Computed values

| crystal | symmetry | case | theory | remark | cleavage energy E_cl [J/m2] |
|---|---|---|---|---|---|
| AuNbS₃ | P2₁/m, no. 11 | freestanding sheet, number of layers: 1 | r²SCAN+D3(BJ) | - | 0.47 |
| ZrSn₃Se₈ | P2/m, no. 10 | freestanding sheet, 2-layer-thick film | rVV10 | - | 0.38 |
| TiS3 | Cmcm | sheet, 2 layers | MACE-MPA-0+D3(BJ) (machine-learned potential) | - | 0.50 |
| TlGeF₂Br | P2₁/m, no. 11 | freestanding sheet, 3-layer-thick film | LDA | doubtful: differences from other cells or methods may come from unequal k-meshes, smearings or other settings | 0.32 |